First-principles data

ZrSn3S8 in P3m1, P substituting for S (site 4 of 8), 1 in 24 by mTASK -> calculated widest gap near the Fermi level 0.873 eV, calculated gap between filled and empty levels 0.873 eV
magnesium cadmium zinc oxide MgCdZnO3 in P63mc, Zn_Cd[0] defect, supercell of 48 atoms by HSE06 hybrid DFT -> calculated widest gap near the Fermi level 2.123 eV, calculated gap between filled and empty levels 2.123 eV
Mg3BN3 in P63/mmc, Se_N defect (5-fold site), 1 of 24 replaced by LAK -> calculated widest gap near the Fermi level 1.534 eV, calculated gap between filled and empty levels 0.000 eV
In3Ga5P2As6 in P1 by mBEEF -> calculated widest gap near the Fermi level 0.426 eV, calculated gap between filled and empty levels 0.426 eV
CrN in I4/mmm, Ti substituting for Cr, 1 in 16 by M11 (remark: doubtful: the moment doesn't fit the electron count, so bands are partly filled on this k-mesh) -> calculated widest gap near the Fermi level 1.780 eV, calculated gap between filled and empty levels 0.000 eV, net spin moment of the cell 3 μB, largest spin moment on one atom 2.961 μB
Zn3S2Se in P31m, Sb_Zn defect (next to 4 S), doped with 5.56% antimony by CAM-B3LYP -> calculated widest gap near the Fermi level 1.990 eV, calculated gap between filled and empty levels 0.000 eV, net spin moment of the cell 1 μB, largest spin moment on one atom 0.500 μB
PoS in P1 by optPBE-vdW -> calculated widest gap near the Fermi level 0.490 eV, calculated gap between filled and empty levels 0.490 eV
Ac3O4I in P4/mmm, Va_I[0] defect, supercell of 32 atoms by HSE06 hybrid DFT (remark: doubtful) -> calculated widest gap near the Fermi level 2.302 eV, net spin moment of the cell 0.500 μB, largest spin moment on one atom 0.010 μB
rubidium iron fluoride Rb2FeF5 in P4/mmm by HLE16 (remark: not the ground state) -> calculated widest gap near the Fermi level 2.135 eV, calculated gap between filled and empty levels 2.135 eV
cesium magnesium thallium fluoride CsMgTlF4 in I4mm by DD-RSH-CAM -> calculated widest gap near the Fermi level 7.310 eV, calculated gap between filled and empty levels 7.310 eV
Pt2S2SeTe in P21/m, Br_S defect (site 1 of 2), 1 of 8 replaced by HSE06+D3(BJ) -> calculated widest gap near the Fermi level 0.234 eV, calculated gap between filled and empty levels 0.000 eV
silver mercury oxide Ag2HgO4 in I41/a by DSH -> calculated widest gap near the Fermi level 2.299 eV, calculated gap between filled and empty levels 2.299 eV